First-principles data

PBEsol ΔSCF on r²SCAN geometries run on bixbyite indium sesquioxide, defect pair of a zirconium atom occupying an indium lattice site and fluorine in an interstitial position, charge 0, on the In site with 6 O at 2.13 to 2.23 Å, atom: Zr with 6 O at 2.07 to 2.21 Å and 1 F at 2.12 Å, part of the defect (remark: such values missed their lab check, which had only other elements) finished: Zr 3d binding energy minus that of zirconium substituting for indium in charge state +1 = -0.30 eV
rev-vdW-DF2 run on Ni(cyclo[CCHCHCHCH])(NO) adsorbed on Ni-terminated δ-Ni2Si(100) (axes b < a < c) precovered with 15.3 Si per nm², lateral cell area: 1.05 nm² (remark: the surface itself rearranges; an adsorbed state may be short-lived) finished: internal Ni-N bond length of the adsorbate = 1.92 angstrom, internal N-O bond length of the adsorbate = 1.45 angstrom
r²SCAN+rVV10 with HSE06 band edges + a hydrogenic model with r²SCAN's band mass run on GaAlSb₂ [P4̄m2, tetragonal], tin atom occupying an aluminum lattice site, alloy with ordered site occupancies, growth conditions best suited to forming the defect, μ_Sn − μ_Sn(elemental) = -0.01 eV, μ_Al − μ_Al(elemental) = -0.48 eV (remark: not converged with the cell's size; not checked against measurements) finished: formation energy E_f of the defect with charge 0 for a Fermi level at the top of the valence band = 0.79 eV
binary-encounter-Bethe (BEB) theory on G0W0 levels//ωB97X-D3(BJ) run on gaseous Cr(CO)5(SMe2), name: pentacarbonyl(dimethyl sulfide)chromium (remark: not checked against measurements) finished: total cross section for ionization by electron impact at 8 eV = 0.170 Å², total cross section for ionization by electron impact at 10 eV = 0.896 Å², total cross section for ionization by electron impact at 12 eV = 1.81 Å², total cross section for ionization by electron impact at 15 eV = 3.54 Å², total cross section for ionization by electron impact at 20 eV = 9.19 Å², total cross section for ionization by electron impact at 30 eV = 18.4 Å²